Simulation summary

Within r2SCAN+rVV10, Ba2RhIrSi2 (P-4m2) is found to have a monolayer thickness between outermost atomic centers of 5.67 angstrom, a relaxation strain of the exfoliated layer of 0.0 %, a repeat distance per layer in the bulk of 9.81 angstrom and a distance of closest approach between atoms of different layers of 4.98 angstrom.
Within r2SCAN+rVV10, V(Cl)^0 in beta-zirconium nitride chloride (Cl-rich) is found to have a formation energy before relaxation of 4.41 eV.
The (100) face of samarium ditelluride (SmTe2) (P4/nmm) (top layer SmTe2, then SmTe2) was studied in r2SCAN+rVV10, where its outward displacement of the outermost Sm atoms relative to the slab centre equals -0.39 angstrom.
Within r2SCAN with HSE06 band edges, Sm(Y) in yttrium gallium garnet (Y3Ga5O12) (Ia-3d) (in the growth that favours it most) is found to have a formation energy with the Fermi level at midgap of 0.10 eV.
La(Ca) in triclinic CaSi2O5 (site 2i at 0.11 0.53 0.21, in the growth that favours it most) was studied in r2SCAN with HSE06 band edges (remark: further charges may be stable), where its formation energy with the Fermi level at midgap equals -0.07 eV.
Within r2SCAN, a dilute Co solute in Ti3AlC4 (Pm-3m) (remark: it replaces Al) is found to have a ΔH_sol at saturation of 1.04 eV, a ΔV on adding the solute of -3.0 Å³ per solute atom and an impurity magnetic moment of 1.4 μ_B.
Within r2SCAN+rVV10 with HSE06 band edges, Mg(La) in potassium lanthanum sulfide (KLaS2) (R-3m) is found to have an unpaired electron number in the q = +3 state of 0.00, an unpaired electron number in the q = +1 state of 0.00, an unpaired electron number in the q = 0 state of 1 and an unpaired electron number in the q = -1 state of 0.00.
C on O's site in Hf3O3N2 (Cm) (site 2a at 0.11 0 0.18) was studied in r2SCAN with HSE06 band edges (remark: further charges may be stable), where its (2-/4+) defect level above the top of the valence band equals 1.92 eV and its (2-/4+) defect level below the bottom of the conduction band equals 2.63 eV.
The (10-1) surface of Ba2ZnAsN (P21/m) (ending in As over Ba) was studied in r2SCAN+rVV10, where its γ_surf equals 0.7 J m-2.
Within r2SCAN with HSE06 band edges, Na on Ag's site in NaAgZnF4 (Imma) (in the growth that favours it most) (remark: Its formation energy is below zero at every Fermi level, so either the crystal takes up this defect in bulk, or a competing phase that would limit it isn't listed) is found to have a formation energy with the Fermi level at midgap of -0.14 eV.
Mg on Al's site in GaAl3N4 (Pmn21) (site 4b at 0.25 0.33 0.5, in the growth that favours it most) was studied in r2SCAN with HSE06 band edges (remark: further charges may be stable), where its formation energy with the Fermi level at midgap equals 0.66 eV.
A vanadium dopant on a platinum site in BaSm2PtO5 (P4/mbm) was studied in r2SCAN with HSE06 band edges, where its ZPL position for hole capture by a center of charge 0 equals 2.27 eV, its lattice reorganization energy λ (h⁺ capture, initial q = 0) equals 0.80 eV, its average phonon energy for hole capture in charge state 0 equals 69 meV, its Huang–Rhys factor S (lower bound, hole capture, q = 0) equals 11.6, its classical hole capture barrier (q = 0) equals 0.68 eV and its E_em (radiative h⁺ capture, initial charge 0) equals 1.48 eV.